Computed values

With r2SCAN+rVV10, we obtain for Ti-doped m-Hf0.5Zr0.5O2 (P21/c), 6.25 cat% Ti (+3% biaxial strain relative to the polar phase's (001) plane, lowest-energy orientation for this phase, one Hf15Zr15Ti2O64 SQS cell) an average Bader charge of Ti of 2.35 e, an average Bader charge of Hf of 2.72 e, an average Bader charge of Zr of 2.68 e and an average Bader charge of O of -1.34 e.

Calculations on Hf0.5Zr0.5O2 in the tetragonal P42/nmc phase with 37.5% titanium substitution on the cation sublattice (fully relaxed, single Ti12Hf10Zr10O64 SQS) with r2SCAN+rVV10 (remark: the tetragonal cell is distorted, and is tetragonal only on average) yield an average Bader charge of Ti of 2.35 e, an average Bader charge of Hf of 2.73 e, an average Bader charge of Zr of 2.69 e and an average Bader charge of O of -1.29 e.

With r2SCAN+rVV10, we obtain for tetragonal (P42/nmc) HfO2 with Ti on 6.25% of the cation sites (clamped to the polar phase's (111) plane at +3% biaxial strain, in its own lowest orientation, one quasi-random Hf30Ti2O64 cell) (remark: the tetragonal cell is distorted, and is tetragonal only on average) an average Bader charge of Ti of 2.35 e, an average Bader charge of Hf of 2.73 e and an average Bader charge of O of -1.35 e.

With r²SCAN, we obtain for TiAlN2 [I41/amd] (an ordered alloy) an average Bader charge of Ti of 1.85 e, an average Bader charge of Al of 2.54 e and an average Bader charge of N of -2.19 e.

Calculations on ZrO2 + 6.25 at.% Ti (cation basis), orthorhombic Pbca, antipolar (-3% biaxial strain relative to the polar phase's (001) plane, lowest-energy orientation for this phase, one Zr30Ti2O64 SQS cell) with r2SCAN+rVV10 yield an average Bader charge of Ti of 2.35 e, an average Bader charge of Zr of 2.69 e and an average Bader charge of O of -1.33 e.

Calculations on ZrO2 in the tetragonal P42/nmc phase with 12.5% titanium substitution on the cation sublattice (-2% biaxial strain relative to the polar phase's (111) plane, lowest-energy orientation for this phase, one Zr28Ti4O64 SQS cell) with r2SCAN+rVV10 (remark: the tetragonal cell is distorted, and is tetragonal only on average) yield an average Bader charge of Ti of 2.34 e, an average Bader charge of Zr of 2.69 e and an average Bader charge of O of -1.32 e.

Calculations on centrosymmetric orthorhombic (Pbcn) Hf0.5Zr0.5O2 with Ti dopants on 6.25% of the metal sites (fully relaxed, single Hf15Zr15Ti2O64 SQS) with r2SCAN+rVV10 yield an average Bader charge of Ti of 2.38 e, an average Bader charge of Hf of 2.74 e, an average Bader charge of Zr of 2.70 e and an average Bader charge of O of -1.35 e.